DFT results

a cubic RbF(100)/orthorhombic Bi₂SiO₅(110) stack, lattice match 2 was studied in r2SCAN+rVV10 with HSE06 band edges, where its valence band offset Ev(RbF) − Ev(Bi₂SiO₅) equals -1.76 eV and its conduction band offset Ec(RbF) − Ec(Bi₂SiO₅) equals 2.24 eV.
Within r2SCAN+rVV10 with HSE06 band edges, Fm-3m Xe(100) on P4/mmm K2PdCl4(001) is found to have a valence band offset Ev(Xe) − Ev(K₂PdCl₄) of -2.57 eV and a conduction band offset Ec(Xe) − Ec(K₂PdCl₄) of 1.35 eV.
a trigonal MgBr₂(0001)/hexagonal WS₂(0001) stack was studied in r2SCAN+rVV10 with HSE06 band edges, where its valence band offset Ev(MgBr₂) − Ev(WS₂) equals -2.42 eV and its conduction band offset Ec(MgBr₂) − Ec(WS₂) equals 1.54 eV.
Within r2SCAN+rVV10 with HSE06 band edges, a cubic KZnF₃(110)/rhombohedral LiRhO₂(101̄4) stack is found to have a valence band offset Ev(KZnF₃) − Ev(LiRhO₂) of -3.79 eV and a conduction band offset Ec(KZnF₃) − Ec(LiRhO₂) of -0.800 eV.
a trigonal MgBr₂(0001)/β-KBiS₂(101̄4) stack was studied in r2SCAN+rVV10 with HSE06 band edges, where its valence band offset Ev(MgBr₂) − Ev(KBiS₂) equals -2.77 eV and its conduction band offset Ec(MgBr₂) − Ec(KBiS₂) equals 1.00 eV.
Within r2SCAN+rVV10 with HSE06 band edges, a zircon-type ZrSiO₄(100)/trigonal Pd₃P₂S₈(0001) stack is found to have a valence band offset Ev(ZrSiO₄) − Ev(Pd₃P₂S₈) of -0.885 eV and a conduction band offset Ec(ZrSiO₄) − Ec(Pd₃P₂S₈) of 3.08 eV.
Within r2SCAN+rVV10 with HSE06 band edges, a cubic Ge(110)/tetragonal Bi₂O₂Se(103) stack is found to have a valence band offset Ev(Ge) − Ev(Bi₂O₂Se) of 0.960 eV and a conduction band offset Ec(Ge) − Ec(Bi₂O₂Se) of 0.683 eV.
a tetragonal LaOBr(001)/hexagonal MoTe₂(0001) stack was studied in r2SCAN+rVV10 with HSE06 band edges, where its valence band offset Ev(LaOBr) − Ev(MoTe₂) equals -2.72 eV and its conduction band offset Ec(LaOBr) − Ec(MoTe₂) equals 1.10 eV.
Within r2SCAN+rVV10 with HSE06 band edges, a cubic SrTe(100)/cubic RbBr(100) stack, lattice match 2 is found to have a valence band offset Ev(SrTe) − Ev(RbBr) of 2.15 eV and a conduction band offset Ec(SrTe) − Ec(RbBr) of -1.01 eV.
Within r2SCAN+rVV10 with HSE06 band edges, a cubic LiBr(110)/orthorhombic Sc₂Se₃(001) stack is found to have a valence band offset Ev(LiBr) − Ev(Sc₂Se₃) of -1.92 eV and a conduction band offset Ec(LiBr) − Ec(Sc₂Se₃) of 2.97 eV.
a rhombohedral Bi₂Se₃(0001)/4H-CdBr₂(0001) [4H polytype] stack was studied in r2SCAN+rVV10 with HSE06 band edges, where its valence band offset Ev(Bi₂Se₃) − Ev(CdBr₂) equals 2.08 eV and its conduction band offset Ec(Bi₂Se₃) − Ec(CdBr₂) equals -1.59 eV.
an orthorhombic ScAlN₂(010) [wurtzite (10-10)]/α-SeO₂(100) stack was studied in r2SCAN+rVV10 with HSE06 band edges, where its valence band offset Ev(ScAlN₂) − Ev(SeO₂) equals 0.856 eV and its conduction band offset Ec(ScAlN₂) − Ec(SeO₂) equals 0.0481 eV.
a tetragonal BaTiO₃(110)/orthorhombic BiInO₃(100) stack was studied in r2SCAN+rVV10 with HSE06 band edges, where its valence band offset Ev(BaTiO₃) − Ev(BiInO₃) equals -0.425 eV and its conduction band offset Ec(BaTiO₃) − Ec(BiInO₃) equals -0.979 eV.
a trigonal SnS₂(0001)/monoclinic V₂O₅(001) stack was studied in r2SCAN+rVV10 with HSE06 band edges, where its valence band offset Ev(SnS₂) − Ev(V₂O₅) equals 2.04 eV and its conduction band offset Ec(SnS₂) − Ec(V₂O₅) equals 1.49 eV.
Within r2SCAN+rVV10 with HSE06 band edges, a cubic ZnSe(110)/orthorhombic KNbO₃(010) stack is found to have a valence band offset Ev(ZnSe) − Ev(KNbO₃) of 3.17 eV and a conduction band offset Ec(ZnSe) − Ec(KNbO₃) of 2.22 eV.
Within r2SCAN+rVV10 with HSE06 band edges, an orthorhombic ZnGeN₂(010)/orthorhombic InGaN₂(010) [wurtzite (10-10)] stack is found to have a valence band offset Ev(ZnGeN₂) − Ev(InGaN₂) of 0.0412 eV and a conduction band offset Ec(ZnGeN₂) − Ec(InGaN₂) of 1.71 eV.
Within r2SCAN+rVV10 with HSE06 band edges, a hexagonal ZnO(101̄0)/monoclinic ScTaO₄(010) stack is found to have a valence band offset Ev(ZnO) − Ev(ScTaO₄) of 1.15 eV and a conduction band offset Ec(ZnO) − Ec(ScTaO₄) of -2.12 eV.
In the lab, the interface of SiC with GaN shows a valence band offset of 1.02 eV (in size, on 6H-SiC, type-II) and a conduction band offset of 0.62 eV (in size, on 6H-SiC, type-II). P63mc GaN(10-10) on F-43m SiC(110), fit 3 was studied in r2SCAN+rVV10 with HSE06 band edges, where its valence band offset Ev(GaN) − Ev(SiC) equals -0.790 eV and its conduction band offset Ec(GaN) − Ec(SiC) equals 0.186 eV.
I41/amd TiO2(112) on Pm-3m TlBr(110), fit 2 was studied in r2SCAN+rVV10 with HSE06 band edges, where its valence band offset Ev(TiO₂) − Ev(TlBr) equals -2.13 eV and its conduction band offset Ec(TiO₂) − Ec(TlBr) equals -0.385 eV.
Within r2SCAN+rVV10 with HSE06 band edges, a cubic AlP(110)/palmierite-type Sr₃V₂O₈(011̄2) stack is found to have a valence band offset Ev(AlP) − Ev(Sr₃V₂O₈) of 3.35 eV and a conduction band offset Ec(AlP) − Ec(Sr₃V₂O₈) of 0.387 eV.
a rock-salt LiH(100)/rhombohedral LiCoO₂(0001) stack, lattice match 2 was studied in r2SCAN+rVV10 with HSE06 band edges, where its valence band offset Ev(LiH) − Ev(LiCoO₂) equals 1.66 eV and its conduction band offset Ec(LiH) − Ec(LiCoO₂) equals 1.37 eV.
a trigonal ZrS₂(0001)/trigonal SnS₂(0001) stack was studied in r2SCAN+rVV10 with HSE06 band edges, where its valence band offset Ev(ZrS₂) − Ev(SnS₂) equals 0.445 eV and its conduction band offset Ec(ZrS₂) − Ec(SnS₂) equals -0.167 eV.
Within r2SCAN+rVV10 with HSE06 band edges, a cubic InSb(110)/rhombohedral BaTiO₃(112̄0) stack is found to have a valence band offset Ev(InSb) − Ev(BaTiO₃) of 3.13 eV and a conduction band offset Ec(InSb) − Ec(BaTiO₃) of -0.451 eV.
R-3m CdCl2(0001) on R-3m Bi2Te3(0001) was studied in r2SCAN+rVV10 with HSE06 band edges, where its valence band offset Ev(CdCl₂) − Ev(Bi₂Te₃) equals -3.41 eV and its conduction band offset Ec(CdCl₂) − Ec(Bi₂Te₃) equals 1.19 eV.
Within r2SCAN+rVV10 with HSE06 band edges, a cubic NaCl(100)/orthorhombic Sc₂Se₃(001) stack, lattice match 2 is found to have a valence band offset Ev(NaCl) − Ev(Sc₂Se₃) of -3.47 eV and a conduction band offset Ec(NaCl) − Ec(Sc₂Se₃) of 1.97 eV.
F-43m CuCl(110) on Fd-3m La2Hf2O7(110) was studied in r2SCAN+rVV10 with HSE06 band edges, where its valence band offset Ev(CuCl) − Ev(La₂Hf₂O₇) equals 2.65 eV and its conduction band offset Ec(CuCl) − Ec(La₂Hf₂O₇) equals -0.887 eV.
Within r2SCAN+rVV10 with HSE06 band edges, an antifluorite Na₂O(110)/hexagonal CuAlO₂(101̄0) stack is found to have a valence band offset Ev(Na₂O) − Ev(CuAlO₂) of -1.34 eV and a conduction band offset Ec(Na₂O) − Ec(CuAlO₂) of -1.25 eV.
Within r2SCAN+rVV10 with HSE06 band edges, a trigonal La₂O₃(0001)/monoclinic LaVO₄(010) stack is found to have a valence band offset Ev(La₂O₃) − Ev(LaVO₄) of 1.12 eV and a conduction band offset Ec(La₂O₃) − Ec(LaVO₄) of 1.28 eV.
a hexagonal BN(0001)/hexagonal MoS₂(0001) stack was studied in r2SCAN+rVV10 with HSE06 band edges, where its valence band offset Ev(BN) − Ev(MoS₂) equals -0.550 eV and its conduction band offset Ec(BN) − Ec(MoS₂) equals 3.52 eV.
Within r2SCAN+rVV10 with HSE06 band edges, a cubic KZnF₃(110)/rhombohedral BiFeO₃(112̄0) stack is found to have a valence band offset Ev(KZnF₃) − Ev(BiFeO₃) of -1.90 eV and a conduction band offset Ec(KZnF₃) − Ec(BiFeO₃) of 1.10 eV.
a cubic PbSe(100)/orthorhombic In₄Te₃(010) stack was studied in r2SCAN+rVV10 with HSE06 band edges, where its valence band offset Ev(PbSe) − Ev(In₄Te₃) equals -0.283 eV and its conduction band offset Ec(PbSe) − Ec(In₄Te₃) equals -0.439 eV.
Within r2SCAN+rVV10 with HSE06 band edges, P4/mbm RbAlF4(001) on P4/mmm TlAlF4(001) is found to have a valence band offset Ev(RbAlF₄) − Ev(TlAlF₄) of -2.23 eV and a conduction band offset Ec(RbAlF₄) − Ec(TlAlF₄) of 2.17 eV.